Task: estimate the r2SCAN result for a near-interface oxygen vacancy at the Al$_2$O$_3$/In$_{0.5}$Ga$_{0.5}$As(001) interface with cation termination (0.1 Å into the In0.5Ga0.5As from interface 1, the upper cation-terminated (001) face of In0.5Ga0.5As against Al2O3, total charge 0, reaction: the O vacancy + H2 → 2 H on its cations) (remark: one path at one site in one model; an end point may not be fully relaxed; the path dips below its end; not checked against measurements).
Answer: energy of the transition state relative to the final state 0.82 eV and reaction energy, ΔE 1.16 eV

Task: estimate the HISS result for an N(Si)2 dangling-bond defect near the Si(001)/Si$_2$N$_2$O interface (0.9 Å into the amorphous Si2N2O from interface 1, total charge +1, reaction: among the atoms of N-H + H on an anion, a step that breaks Si-H, Si-Si, Si-H and N-H and forms Si-Si, Si-N and H-H) (remark: one path at one site in one model; a more direct path may be much lower; an end point may not be fully relaxed; more than one step, with one saddle converged; not checked against measurements).
Answer: energy of the transition state relative to the final state 1.05 eV

Task: estimate the HSE06 result for an O vacancy near the interface of amorphous Al2O3 on β-Ga2O3(-201) (1.1 Å into the amorphous Al2O3 from interface 1, total charge +1, reaction: H in the O vacancy → the vacancy + H on a nearby anion) (remark: one path at one site in one model; the products have a lower arrangement; not checked against measurements).
Answer: energy of the transition state relative to the final state 0.08 eV and reaction energy, ΔE 2.03 eV

Task: estimate the HSE06-D3(BJ)//r2SCAN+rVV10 with a ωB97M-V cluster correction result for the etch step (*Si)3SiCl + Cl2(g) → (*Si)2SiCl2 + *SiCl (Cl2 breaking the Si-Si back bond) on Si(111):H with one H per top Si (surface unit cell of 1.15 nm²) (remark: r2SCAN+rVV10 missed its lab check on barriers; a ligand bridges two atoms, which the equation doesn't show; a lower path may exist; other bonds change too).
Answer: activation barrier in the reverse direction 1.67 eV

Task: estimate the ωB97M-V//r2SCAN+rVV10 result for the etch step (*O)2Si(OH)2 + HI(g) → (*O)2SiI(OH) + H2O(g) (HI replacing OH) on α-quartz SiO$_2$(0001) with 9.7 geminal OH groups per nm² (surface unit cell of 1.44 nm²) (remark: r2SCAN+rVV10 missed its lab check on barriers; a higher saddle may lie on the way; the saddle covers only a later part of the step; the saddle covers only part of the step).
Answer: reverse reaction barrier with the products still adsorbed 0.67 eV

Task: estimate the HISS result for oxygen vacancy (V_O) close to the interface between amorphous Al$_2$O$_3$ and amorphous InGaZn$_4$O$_7$ (0.2 Å into the amorphous InGaZn4O7 from interface 2, total charge +1, reaction: H in the O vacancy → the vacancy + H on a nearby anion) (remark: one path at one site in one model; may include a change elsewhere in the stack; the end differs between HSE06 and r2SCAN; not checked against measurements).
Answer: energy of the transition state relative to the final state 2.20 eV and reaction energy, ΔE -0.39 eV

Task: estimate the rev-vdW-DF2//r2SCAN+rVV10 result for the etch step *Hf + *OH + HF(g) + H2O(g) → *Hf-F + H2O(g) + H2O(g) (HF turning OH into H2O, with H2O as the proton's relay) on aminated monoclinic HfO2(001), with 3.8 bridging NH2 and 3.8 bridging OH per nm² (1.06 nm² cell) (remark: not checked against measurements; a barrierless path may exist; other bonds change too; the surface is metastable, as it has a lower form).
Answer: reverse reaction barrier with the products still adsorbed 0.73 eV and effective barrier including desorption, defined as the largest rise from any state to a later state 1.39 eV

Task: estimate the r2SCAN+rVV10 result for the etch step *La + *OH + HBr(g) → *La-Br + H2O(g) (HBr turning OH into H2O) on hydroxylated hexagonal La2O3(0001), with 10.0 OH per nm² (surface unit cell of 1.20 nm²) (remark: not checked against measurements; a higher saddle may lie on the way; a lower path may exist; the saddle covers only a later part of the step; the saddle covers only part of the step; the saddle may be that of another motion; the surface has many forms, and lower ones may exist; the surface is metastable, as it has a lower form).
Answer: reverse reaction barrier with the products still adsorbed 0.16 eV

Task: estimate the RPBE//r2SCAN+rVV10 result for the reaction Ga(CH3)3(g) → Ga(CH3)2* + CH3* (dissociative adsorption) at two atoms of one trimer (bare As and bare As) on GaAs(111)B-2×2 free of foreign adsorbates (surface cell area 1.66 nm²) (remark: r2SCAN+rVV10 missed its lab check on barriers; other bonds change too).
Answer: ΔE‡_rev 0.51 eV

Task: estimate the RPBE result for an N DB with two Si back bonds near the Si$_3$N$_4$/Al$_{0.25}$Ga$_{0.75}$N interfaces on the polar faces (2.4 Å into the amorphous Si3N4 from interface 2, the N face, (000-1), of Al0.25Ga0.75N against Si3N4, total charge 0, reaction: N• + H2 → N-H + H) (remark: one path at one site in one model; an end point may not be fully relaxed; the end differs between HSE06 and r2SCAN; not checked against measurements).
Answer: energy of the transition state relative to the final state 0.74 eV and reaction energy, ΔE 0.14 eV

Q: What does r2SCAN+rVV10 give for the etch step *WCl3 + *Cl → WCl4(g) (the W is an adatom, and takes Cl from the terrace) on (110) surface of tungsten carrying 3.5 Cl per nm² on the terrace (surface unit cell of 1.13 nm²) (remark: not checked against measurements; a higher saddle may lie on the way; a structure isn't fully relaxed)?
A: The reverse reaction barrier with the products still adsorbed is 0.14 eV.

Q: What does HSE06 give for oxygen vacancy (V_O) close to the interface between amorphous HfO$_2$ and amorphous InGaZn$_4$O$_7$ (1.8 Å into the amorphous InGaZn4O7 from interface 1, total charge +1, reaction: H in the O vacancy → the vacancy + H on a nearby anion) (remark: one path at one site in one model; more than one step, with one saddle converged; the products have a lower arrangement; not checked against measurements)?
A: The energy of the transition state relative to the final state is 0.97 eV.

Task: estimate the HISS result for an interfacial Si dangling bond (O₂Si back-bonds) at the Si(110)/SiO$_2$ interface (1.4 Å into the amorphous SiO2 from interface 1, total charge +1, reaction: Si-H → bare Si + H in a nearby bond) (remark: one path at one site in one model; the same calculation in HSE06 missed its lab check).
Answer: energy of the transition state relative to the final state 0.65 eV

Task: estimate the RPBE//r2SCAN+rVV10 result for the etch step (*N)SnF3 + HCl(g) → *NH + SnClF3(g) (HCl breaking the last Sn-N back bond; once the site has reacted with 2 HF; Sn in place of the reacting Si atom; the site also has a dative bond to *NH; the site also has a dative bond to *NH2) on β-Si3N4(0001) with 6.0 NH2 and 6.0 NH per nm² (1.50 nm² cell) (remark: r2SCAN+rVV10 missed its lab check on barriers; a higher saddle may lie on the way; the saddle covers only a later part of the step; the saddle covers only part of the step).
Answer: E(TS) − E(adsorbed products) 1.92 eV

Task: estimate the RPBE result for a threefold-coordinated N with a dangling bond (bonded to three Ga) near the Al2O3/GaN(0001) interface (1.1 Å into the GaN from interface 2, the N face, (000-1), of GaN against Al2O3, total charge 0, reaction: N• + H2 → N-H + H) (remark: one path at one site in one model; the released atom ends up bonded, not free; a doubtful saddle; no saddle lies above both ends; not checked against measurements).
Answer: energy of the transition state relative to the final state 0.79 eV

Task: estimate the r2SCAN+rVV10 result for a Si₂Ge≡Ge• centre near the SiO$_2$/relaxed Si$_{0.5}$Ge$_{0.5}$(001) interface (0.5 Å into the Si0.5Ge0.5 from interface 2, total charge 0, reaction: Ge• + H2 → Ge-H + H) (remark: one path at one site in one model; the released atom ends up bonded, not free; the same calculation in HSE06 missed its lab check).
Answer: energy of the transition state relative to the final state 0.92 eV

Task: estimate the r2SCAN result for an O vacancy near the interface of monoclinic HfO2(001) on amorphous SiO2 (0.7 Å into the monoclinic HfO2 from interface 1, total charge +1, reaction: H in the O vacancy → the vacancy + H on a nearby anion) (remark: one path at one site in one model; the end is hardly a minimum; not checked against measurements).
Answer: energy of the transition state relative to the final state 0.02 eV and reaction energy, ΔE 3.55 eV

Task: estimate the HSE06-D3(BJ)//r2SCAN+rVV10 result for the etch step *Al + *OH + HBr(g) → *Al-Br + H2O(g) (HBr turning OH into H2O) on amorphous Al$_2$O$_3$ surface with an OH density of 7.2 nm⁻² (surface unit cell of 1.11 nm²) (remark: not checked against measurements; a higher saddle may lie on the way; a lower path may exist; one patch of a glass that a learned potential made; other bonds change too; the saddle covers only a later part of the step; the saddle covers only part of the step; the surface is metastable, as it has a lower form).
Answer: reverse reaction barrier with the products still adsorbed 0.14 eV

Q: What does HSE06-D3(BJ)//r2SCAN+rVV10 give for the etch step (*Ge)2GeBr2 + HBr(g) → (*Ge)GeBr3 + *GeH (HBr breaking the Ge-Ge back bond; once the site has reacted with 1 Br2) on Ge(111), with one Br on each top Ge atom (1.25 nm² cell) (remark: r2SCAN+rVV10 missed its lab check on barriers; a barrierless path may exist; a higher saddle may lie on the way; an adsorbed atom starts beneath the surface; includes the strain of a crowded layer; other bonds change too; the saddle covers only a later part of the step; the saddle covers only part of the step)?
A: The activation barrier in the reverse direction is 0.55 eV.

Task: estimate the HSE06 result for oxygen vacancy (V_O) close to the interface between amorphous Al$_2$O$_3$ and amorphous In$_3$GaZn$_2$O$_8$ (1.4 Å into the amorphous Al2O3 from interface 2, total charge +1, reaction: H in the O vacancy → the vacancy + H on a nearby anion) (remark: one path at one site in one model; the products have a lower arrangement; not checked against measurements).
Answer: energy of the transition state relative to the final state 0.74 eV and reaction energy, ΔE 1.24 eV

Task: estimate the r2SCAN result for oxygen vacancy (V_O) close to the interface between amorphous HfO$_2$ and amorphous In$_2$O$_3$ (1.3 Å into the amorphous In2O3 from interface 1, total charge +2, reaction: H in the O vacancy + H on a nearby anion → the vacancy + H2) (remark: one path at one site in one model; not checked against measurements).
Answer: energy of the transition state relative to the final state 0.23 eV

Task: estimate the RPBE//r2SCAN+rVV10 result for the etch step *Cu + *H → CuH(g) (the Cu is an adatom, and takes H from the terrace) on (111) surface of copper carrying 1.1 H per nm² on the terrace (surface unit cell of 0.88 nm²) (remark: not checked against measurements; a higher saddle may lie on the way; the product is barely a minimum).
Answer: reverse reaction barrier with the products still adsorbed 0.00 eV

Q: What does HSE06-D3(BJ)//r2SCAN+rVV10 give for the reaction SiH2* → SiH* + H* (decomposition of an adsorbed fragment; the group's H moves to a surface Ge atom that is bonded to its site) bridging neighbouring atoms of two dimers in one row (Ge and Sn) on Ge(001)-(2×1), bare except at the reaction site (surface cell area 2.56 nm²) (remark: r2SCAN+rVV10 missed its lab check on barriers; other bonds change too; the surface rearranged as it relaxed)?
A: The ΔE‡_rev is 0.34 eV.

Task: estimate the r2SCAN result for Si dangling bond back-bonded to two Si and one O near the HfO$_2$/Si(001) interface (0.6 Å into the Si from interface 2, the lower (001) face of Si against HfO2, total charge +1, reaction: Si-H → bare Si + H in a nearby bond) (remark: one path at one site in one model; the same calculation in HSE06 missed its lab check).
Answer: energy of the transition state relative to the final state 0.52 eV

Q: What does r2SCAN+rVV10 give for the etch step *PtF + *F → PtF2(g) (the Pt is an adatom, and takes F from the terrace) on (111) surface of platinum carrying 3.7 F per nm² on the terrace (surface unit cell of 1.07 nm²) (remark: not checked against measurements; a higher saddle may lie on the way; its electronic state is in doubt; the product is barely a minimum)?
A: The reverse reaction barrier with the products still adsorbed is 0.01 eV.

Task: estimate the HISS result for V_O defect in the interface region of a-SiO$_2$ on a-InGaZnO$_4$, interface model 2 (0.5 Å into the amorphous InGaZnO4 from interface 2, total charge +2, reaction: H in the O vacancy + H on a nearby anion → the vacancy + H2) (remark: one path at one site in one model; an end point may not be fully relaxed; more than one step, with one saddle converged; the path dips below its end; not checked against measurements).
Answer: energy of the transition state relative to the final state 2.52 eV

Task: estimate the r2SCAN result for a Ga dangling bond (two As and one O neighbours) near the interface of Al$_2$O$_3$ on Ga-terminated GaAs(001) (0.8 Å into the GaAs from interface 1, the upper cation-terminated (001) face of GaAs against Al2O3, total charge +1, reaction: Ga-H + H in a bond of the channel → bare Ga + H2) (remark: one path at one site in one model; the bonds that change differ from those named; not checked against measurements).
Answer: energy of the transition state relative to the final state 1.02 eV

Q: What does r2SCAN give for host O atom near the interface of a-Al$_2$O$_3$ on a-InGa$_3$Zn$_2$O$_8$ (0.7 Å into the amorphous Al2O3 from interface 1, total charge +1, reaction: O-H → H on another O, sought towards the channel's middle) (remark: one path at one site in one model; not checked against measurements)?
A: The energy of the transition state relative to the final state is 1.49 eV.

Q: What does RPBE//r2SCAN+rVV10 give for the etch step PF3(g) → F (on 1 Zr) + PF2 (on 1 O and 2 Zr) (PF3 breaking its P-F bond) on clean monoclinic ZrO$_2$($\bar{1}$11) surface (1.33 nm² supercell) (remark: not checked against measurements; the path starts from an adduct; the saddle covers only a later part of the step; the saddle covers only part of the step)?
A: The backward activation energy E$_a$,b is 0.18 eV.

Q: What does rev-vdW-DF2//r2SCAN+rVV10 give for the etch step CF4(g) → CF3 (on 1 O and 1 Ti) + F (on 1 Ti) (CF4 breaking its C-F bond) on clean anatase TiO$_2$ (001) slab (surface unit cell of 1.28 nm²) (remark: not checked against measurements; a higher saddle may lie on the way; the saddle covers only a later part of the step; the saddle covers only part of the step)?
A: The activation barrier in the reverse direction is 3.77 eV.

Q: What does r2SCAN give for host O atom near the interface of a-HfO$_2$ on a-In$_3$GaZn$_2$O$_8$ (2.1 Å into the amorphous HfO2 from interface 2, total charge +1, reaction: O-H → H on another O, sought towards the channel's middle) (remark: one path at one site in one model; not checked against measurements)?
A: The energy of the transition state relative to the final state is 0.47 eV.

Q: What does r2SCAN give for Si dangling bond back-bonded to two N and one O near the Si$_4$O$_5$N$_2$/Si(001) interface (1.9 Å into the amorphous Si4O5N2 from interface 1, total charge 0, reaction: Si• + H2O → Si-OH + H) (remark: one path at one site in one model; an end point may not be fully relaxed; more than one step, with one saddle converged; not checked against measurements)?
A: The energy of the transition state relative to the final state is 0.59 eV.